First-principles data

- joint attack of HF and H3O⁺ in water cleaving the Si-O bond in SiH(CH3)2-OSiH3, a cluster representing a silylated oxide or low-k film, reactants plus 3 explicit H2O, preformed etchant complex conc. 1 M, direct non-adduct route: ωB97M-V/SMD//B3LYP-D4 (remark: this method missed its lab check) in vacuo electronic energy contribution to the free energy of activation at 25 °C 48.6 kJ mol⁻¹, solvation part of ΔG_act (continuum model, T = 25 °C) -33.8 kJ mol⁻¹, zero-point correction to the Gibbs free energy barrier at 25 °C 5.4 kJ mol⁻¹, thermal enthalpy correction to ΔG‡ (excluding ZPE) at 25 °C 2.0 kJ mol⁻¹, −TΔS‡ at 25 °C 48.5 kJ mol⁻¹
- O-doped 4H-SiC (P6₃mc, 1.3×10²¹ cm⁻³, 2.78% of C sites substituted), periodically repeated neutral dopants, k site coordinated by 4 Si, r2SCAN lattice constants of the pristine host, site symmetry m, no SOC: HSE06 on r2SCAN geometries (remark: not checked against measurements; another form is close in energy, and other methods may prefer it; other states lie between the host-like edges) calculated E_g(doped) − E_g(undoped), taken between host-like band edges 0.071 eV, calculated gap between occupied and unoccupied bands of the doped supercell at the sampled k-points 1.811 eV
- reaction Ti(C6H6)2(g) → TiC(s) + 8 C(s) + 3 CH4(g): r2SCAN+rVV10//rev-vdW-DF2 (remark: this method missed its lab check, putting depositions too far uphill) ΔE_rxn (electronic) -5.92 eV, ΔG_rxn (200 °C, each gas at 1 bar) -7.07 eV, ΔG_rxn (300 °C, each gas at 1 bar) -7.28 eV, ΔG_rxn (400 °C, each gas at 1 bar) -7.48 eV
- amorphous indium gallium zinc oxide with an atomic ratio of In:Ga:Zn = 1:1:4, O atom (of a hydroxyl; neighbours Zn at 2.04 Å (which has 4 O), Zn at 2.16 Å (6 O), Zn at 2.19 Å (4 O); H at 0.964 Å; 0.96 Å from the defect) at interstitial H (charge -1; as a hydroxyl; nearest metals Zn at 2.5 Å, Zn at 2.7 Å, Zn at 2.8 Å, Zn at 2.8 Å and Ga at 3.0 Å): HSE06 ΔSCF on r2SCAN geometries (remark: a learned potential made the glass; metals trap two of the electrons, and in HSE06 such forms are almost never as stable as charge +1; without the cell's charged background, about 0.2 eV higher per unit of positive charge) O 1s core-level shift (CLS) from the mean O binding energy in the pristine film 0.86 eV